Computed values

Mg4GeSnO8 (space group P3m1), Li substituting for Mg (site 2 of 2), 1 in 8
functional: MACE-MPA-0+D3(BJ) (machine-learned potential)
substitution energy: 3.26 eV

CuPt-ordered InGaSb2, Pb at the In position (PbIn), 1 of 7 replaced
functional: DFT-PBEsol
remark: doubtful
substitution energy: 0.70 eV

orthorhombic Ge1 Si3 (space group No. 44), P at the Ge position (PGe), 1 of 8 replaced
functional: MACE-MPA-0 (machine-learned potential)
substitution energy: -0.13 eV

rhombohedral Bi3 Se4 (space group No. 166), Pb at the Bi position (PbBi) (site 1 of 2), 1 of 12 replaced
functional: PET-OMat-S (machine-learned potential)
remark: doubtful: it includes the strain energy of another functional's geometry
substitution energy: -1.00 eV

stannite-type copper zinc tin selenide, Br at the Se position (BrSe), 1 of 16 replaced
functional: DFT (LDA)
remark: doubtful: it includes the strain energy of another functional's geometry
substitution energy: -0.14 eV

Ge3Si2C (space group P3m1), Bi substituting for Ge (next to 3 Ge and 1 Si), 1 in 12
functional: PET-OMAD-S (machine-learned potential)
substitution energy: 1.70 eV

hexagonal Mo1 S2 Se2 Ti1 (space group No. 187), Br at the S position (BrS), 1 of 8 replaced
functional: DFT-r2SCAN
remark: doubtful: it includes the strain energy of another functional's geometry
substitution energy: -0.45 eV

orthorhombic aluminum chloride oxide (AlOCl) (space group No. 59), P at the O position (PO), 1 of 8 replaced
functional: DFT (LDA)
remark: doubtful: it includes the strain energy of another functional's geometry
substitution energy: 9.38 eV

tetragonal Al1 Ga1 N3 Sc1 (space group No. 107), Sn at the Al position (SnAl), 1-in-5 doping, with -2% equibiaxial strain parallel to (001)
functional: MACE-MPA-0 (machine-learned potential)
remark: doubtful: it relaxed to a cell whose proportions differ from the given one's by over 8%
substitution energy: 3.14 eV

HfZrC2 (space group R-3m), B substituting for C, 1 in 14
functional: DFT-r2SCAN
substitution energy: 1.37 eV

InGaSSe (space group R3m), Cd substituting for In, 1 in 7
functional: DFT (LDA)
remark: doubtful: it includes the strain energy of another functional's geometry
substitution energy: 0.90 eV

monoclinic Cd1 S1 Se1 Te2 Zn3 (space group No. 8), Cl at the S position (ClS), 1 of 4 replaced
functional: DFT-PBEsol
remark: doubtful: it includes the strain energy of another functional's geometry
substitution energy: 0.93 eV

BaSnS2 (space group P21/c), Sr substituting for Ba, 1 in 8
functional: DFT-PBE
substitution energy: 0.12 eV

cubic SrF2 (space group Fm-3m), In substituting for Sr, 1 in 8
functional: DFT-r2SCAN
substitution energy: 6.38 eV

Ga5AlAs6 (space group P3m1), Ge substituting for Ga (site 1 of 5), 1 in 15
functional: PBE+D3(BJ)
remark: doubtful: it includes the strain energy of another functional's geometry
substitution energy: 1.10 eV

trigonal Cd1 S1 Se1 Zn1 (space group No. 156), I at the S position (IS), -1% biaxial strain in the (0001) plane (indexed on the ordered cell), 1 in 9
functional: MACE-MPA-0 (machine-learned potential)
substitution energy: 0.89 eV

monoclinic Ge1 N4 Si2 (space group No. 6), Al at the Ge position (AlGe) (site 1 of 2), 1 of 4 replaced
functional: PET-OMat-S (machine-learned potential)
substitution energy: -1.61 eV

half-Heusler ScAuSn (space group F-43m), Bi substituting for Sn, 1 in 8
functional: DFT-PBE
remark: doubtful: it includes the strain energy of another functional's geometry
substitution energy: 0.84 eV

1T-hafnium(IV) sulfide, N at the S position (NS), 1-in-18 doping, with +1.6% equibiaxial strain parallel to (0001)
functional: PET-MAD-S 1.6+D3(BJ) (machine-learned potential)
substitution energy: 1.41 eV

hexagonal Mo1 S2 Se2 W1 (space group No. 187), Ga at the W position (GaW), 1 of 4 replaced
functional: DFT-PBE
remark: doubtful: it includes the strain energy of another functional's geometry
substitution energy: 3.77 eV

Bi1 Sb1 Se1 Te2, Mg at the Bi position (MgBi) in a sheet, 1 of 4 replaced
functional: SevenNet-0 (machine-learned potential)
substitution energy: -1.07 eV

zinc-blende InP (space group F-43m), Pb substituting for In, 1 in 27
functional: RPBE
remark: doubtful: it includes the strain energy of another functional's geometry
substitution energy: 1.27 eV

trigonal S5 Se3 W4 (space group No. 156), Nb at the W position (NbW) (site 4 of 4), 1 of 12 replaced
functional: MACE-MPA-0 (machine-learned potential)
remark: doubtful: it includes the strain energy of another functional's geometry
substitution energy: -0.62 eV

hexagonal Se1 Ta1 Te1 (space group No. 187), Bi at the Ta position (BiTa) (next to 6 Te), 1 of 8 replaced
functional: PET-MAD-S 1.6 (machine-learned potential)
remark: doubtful: it includes the strain energy of another functional's geometry
substitution energy: 2.27 eV